Computed values

| Formula | Space group | Case | Functional | Remark | Result |
|---|---|---|---|---|---|
| CsCl-type SbTh | - | (110) surface, film 10.8 angstroms in thickness | v2-sregTM | - | vacuum work function 3.61 eV |
| Cl2CoO8 | - | substitutional Br on the Cl site in a sheet, substituted fraction x = 1/6 | HSE12s | - | computed width of the largest electronic gap close to EF 5.553 eV; computed energy gap between occupied and unoccupied states 5.553 eV; total spin moment per cell 9 μ_B; highest spin magnetic moment among all atomic sites 2.793 μ_B |
| GeO8Sn2Zn2 | C2/m | (100) surface, film 5.2 angstroms in thickness | r2SCAN | doubtful: it includes the strain energy of another functional's geometry | surface energy 0.35 J m⁻² |
| Sr2Pd4P3 | I-4m2 | - | r2SCAN | - | formation energy from the elements -0.97 eV per atom |